Simulation summary

[r²SCAN+rVV10] KMgHfF7 (Cmcm, no. 63): ρ = 4.62 g/cm^3, formation energy ΔE_cp relative to the most competing phases = 15 meV per atom, cohesive energy = 5.44 eV atom⁻¹